DFT results

Formula & Case & Functional & Remark & Result \\
\hline
clean Si(111)-2×2 with adatoms & band of the Si-H stretch of SiH bonded to two Cl and Si (one mode per cell) at the reacting site after the step SiH2Cl2(g) → SiHCl2* + H* (at an adatom and the nearest rest atom (bare Si and bare Si)), 1.5 nm² cell & rev-vdW-DF2 & not checked against measurements; the product may have lower forms & infrared intensity (per cell, field normal to the surface) 26 km/mol \\
Ru(0001), with a quarter layer of O in hcp hollows (2×2) & band of the rock of CH3 bonded to N (mixed with the antisymmetric N-C stretch of CH3 bonded to N; the 2nd highest in wavenumber of 3 such; 12 modes per cell) at the reacting site after the step Hf(NMe2)4 → Hf(NMe2)3* + NMe2*, simulation cell of 1.0 nm² & rev-vdW-DF2 & not checked against measurements; the product may have lower forms & infrared intensity (per cell, field normal to the surface) 5.3 km/mol \\
adsorbate-free hexagonal La₂O₃(0001) & band of the Hf-Cl stretch of Cl bonded to Hf and La (one mode per cell) at the reacting site after the step HfCl4 → HfCl3* + Cl*, simulation cell of 1.2 nm² & rev-vdW-DF2 & not checked against measurements; other bonds also changed, which the equation doesn't show; the product may have lower forms & infrared intensity (per cell, field normal to the surface) 0.5 km/mol \\
bare SnO₂(110) in the rutile structure & band of the Sn-O stretch of O bonded to Mo and two Sn (3 modes per cell) at the reacting site after the step MoO2Cl2 → MoO2Cl* + Cl*, simulation cell of 1.3 nm² & GGA-PBEsol & not checked against measurements; the product may have lower forms; less sure, as it couples to atoms that were held & infrared intensity (per cell, field normal to the surface) 22 km/mol \\
amorphous SiO2 with 4.1 OH per nm² & band of the rock of CH3 bonded to C (2 modes per cell) at the reacting site after the step O-H* + SiMe3(NEt2) → O-SiMe2(NEt2)* + CH4, 1.5 nm² cell & GGA-PBEsol & not checked against measurements; one small patch, and a learned potential made the glass; the product may have lower forms; rough, from few k-points & infrared intensity (per cell, summed over both in-plane directions) 36 km/mol \\
β-Si3N4(0001) with 6.0 NH2 and 6.0 NH per nm² & band of the scissor of NH2 bonded to Si (3 modes per cell) at the reacting site before the step N-H* + Si(nPr)(OMe)3 → N-Si(nPr)(OMe)2* + MeOH, 1.5 nm² cell & rev-vdW-DF2 & not checked against measurements & infrared intensity (per cell, field normal to the surface) 87 km/mol \\
amorphous InGaZnO₄ slab bearing 6.9 OH per square nanometer of surface & band of the skeletal bend at C bonded to three C and N (mixed with the rock of CH3 bonded to C; the highest in wavenumber of 3 such; one mode per cell) at the reacting site before the step O-SiH2(NHtBu)* + H2O → O-SiH2(OH)* + tBuNH2 (earlier: SiH2(NHtBu)2 binds at O-H and loses NHtBu as tBuNH2), simulation cell of 1.2 nm² & GGA-PBEsol & not checked against measurements; one small patch, and a learned potential made the glass & infrared intensity (per cell, field normal to the surface) 0.0 km/mol \\
bare Al(111) & band of the Al-Cl stretch of Cl bonded to Al and Mo (mixed with the antisymmetric Mo-Cl stretch of Cl bonded to Al and Mo; Al-Mo stretch of Mo bonded to four Al and four Cl; 3 modes per cell) at the reacting site before the step MoCl4* → MoCl3* + Cl* (earlier: MoCl5 dissociates at its bond to Cl), 1.1 nm² cell & rev-vdW-DF2 & not checked against measurements & infrared intensity (per cell, field normal to the surface) 11 km/mol \\
hydroxylated α-Al₂O₃(0001) (15.3 bridging OH/nm²) & band of the Si-O stretch of O bonded to two Al and Si (mixed with the bend of OH bonded to two Al; skeletal bend at Si bonded to three C and O; one mode per cell) at the reacting site before the step O-SiMe3* + AlMe3 → O-AlMe2* + SiMe4 (earlier: SiMe3(NMe2) binds at O-H and loses NMe2 as HNMe2), simulation cell of 1.4 nm² & r2SCAN+rVV10 & not checked against measurements & infrared intensity (per cell, field normal to the surface) 110 km/mol \\
AlN(10-10), with one NH2 on each top Al and one H on each top N & band of the symmetric N-H stretch of weakly hydrogen-bonded NH2 bonded to Al (2 modes per cell) at the reacting site after the step N-H* + N-Hf(NH2)3* → (N)2Hf(NH2)2* + NH3 (earlier: HfCl4 binds at N-H and loses Cl as HCl, then NH3 replaces the grafted group's Cl with NH2, releasing HCl (three times)), 0.9 nm² cell & GGA-PBEsol & not checked against measurements; the product may have lower forms; rough, from few k-points & infrared intensity (per cell, summed over both in-plane directions) 28 km/mol \\
bare Mo(110) & band of the symmetric C-H stretch of CH2 bonded to C and three Mo (one mode per cell) at the reacting site before the step Et* → CH2=CH2* + H* (earlier: Et is adsorbed alone), 1.1 nm² cell & r2SCAN+rVV10 & not checked against measurements & infrared intensity (per cell, field normal to the surface) 0.0 km/mol \\
aminated monoclinic HfO₂(001) bearing 3.8 μ-NH₂ and 3.8 μ-OH per nm² & band of the Hf-N stretch of NH bonded to three Hf (mixed with the bend of NH bonded to three Hf; the higher in wavenumber of 2 such; one mode per cell) at the reacting site after the step N-H* + HfCl4 → N-HfCl3* + HCl, simulation cell of 1.1 nm² & r2SCAN+rVV10 & not checked against measurements; the product may have lower forms & infrared intensity (per cell, field normal to the surface) 8.6 km/mol \\
(2×1) Ge(001) with H termination everywhere else & band of the umbrella of GeH3 bonded to Ge (2 modes per cell) at the reacting site after the step Ge2H6(g) → GeH3* + GeH3* (at the two atoms of one dimer (bare Ge and bare Ge)), simulation cell of 2.6 nm² & rev-vdW-DF2 & not checked against measurements; the product may have lower forms & infrared intensity (per cell, field normal to the surface) 170 km/mol \\
2×1 reconstruction of clean Si₀.₂₅Ge₀.₇₅(001) & band of the antisymmetric C-H stretch of CH3 bonded to Si (2 modes per cell) at the reacting site after the step SiH3CH3(g) → SiH2CH3* + H* (at the two atoms of one dimer (bare Si and bare Si)), simulation cell of 2.5 nm² & r2SCAN+rVV10 & not checked against measurements; the product may have lower forms & infrared intensity (per cell, field normal to the surface) 3.4 km/mol \\
clean Co(0001) & band of the skeletal bend at CH bonded to two C and Co (mixed with the Co-C stretch of CH bonded to two C and Co; the lower in wavenumber of 2 such; one mode per cell) at the reacting site after the step aniline → NHPh* + H* (aniline dissociates at a bond to H), simulation cell of 0.8 nm² & rev-vdW-DF2 & not checked against measurements; the product may have lower forms & infrared intensity (per cell, field normal to the surface) 0.2 km/mol \\
saturated GaAs(110) with one Ga–OH bond per topmost Ga and one As–H bond per topmost As & band of the rock of CH3 bonded to Si (the 3rd highest in wavenumber of 3 such; one mode per cell) at the reacting site after the step O-H* + SiMe3(NMe2) → O-SiMe3* + HNMe2, simulation cell of 1.4 nm² & GGA-PBEsol & not checked against measurements; the product may have lower forms; rough, from few k-points & infrared intensity (per cell, summed over both in-plane directions) 0.8 km/mol \\